Crystal	Symmetry	Case	Functional	Result
NaVF₄(001) surface	P2₁/c	11.0 Å film	HISS	electron affinity 3.04 eV
KCrS₂O₈	P-3	-	HSE06 hybrid DFT	calculated widest gap near the Fermi level 5.049 eV; calculated gap between filled and empty levels 5.049 eV; largest spin moment on one atom 2.607 μB
Pt₂Sn₃(10-11) surface	R-3c	11.1 Å film	SG4	work function 4.27 eV
Ta₂P	I4/mcm	-	DFT (PBEsol)	density of states within about 0.4 eV of the Fermi level 0.620 states/eV per atom